First-principles data

When a slab model of the (010) surface of Ga2AlAsSb2 (approximately 9 Å in thickness, {100}-oriented in the parent tetragonal frame, phosphorus in place of the outermost arsenic) is calculated with TPSS, the valence band maximum below the vacuum level is 4.7 eV.
When a 2D sheet of ZrPtS2Se2 (No. 6) (layer number N = 1) is calculated with r2SCAN+rVV10 (remark: doubtful), the valence band maximum below the vacuum level is 6.1 eV.
When the rocksalt LiCl (110) surface (No. 225) (d_slab = 10.7 Å) is calculated with r2SCAN meta-GGA, the valence band maximum below the vacuum level is 7.0 eV.
When a 2D sheet of WMo2S6 (No. 8) (layer number N = 1) is calculated with HSE06@PBE, the valence band maximum below the vacuum level is 6.0 eV.
When the chalcopyrite CdGeP2 (110) surface (No. 122) (d_slab = 4.0 Å) is calculated with DFT (PBE), the valence band maximum below the vacuum level is 5.6 eV.
When the bcc Hg (001) surface (d_slab = 7.6 Å) is calculated with DFT (PBE), the valence band maximum below the vacuum level is 5.3 eV.
When the GeSi5 (010) surface (No. 44) (17.4 Å film with H-terminated surfaces) is calculated with PBE0@PBE, the valence band maximum below the vacuum level is 5.2 eV.
We ran PBEsol+D3 on a (10-10) film of ZnTe (about 7 Å thick, with Se for the outermost Te) and found that its valence band maximum below the vacuum level is 5.8 eV.
When the (10-10) face of cadmoselite (CdSe) (d_slab = 3.7 Å) is calculated with HSE06 hybrid DFT, the valence band maximum below the vacuum level is 6.1 eV. Experimentally, CdSe (wurtzite, P63mc) has an ionisation energy of 6.62 eV (photothreshold).
We ran DFT (PBE) on the InGaNAs (11-20) surface (No. 156) (d_slab = 3.8 Å) and found that its valence band maximum below the vacuum level is 5.2 eV.
When a 2D sheet of InGaSeTe (No. 160) (layer number N = 1) is calculated with PBE+D3(BJ) (remark: doubtful), the valence band maximum below the vacuum level is 5.9 eV.
We ran DFT (PBE) on the Cd5S4Se (100) surface (No. 44) (d_slab = 4.2 Å) and found that its valence band maximum below the vacuum level is 5.9 eV.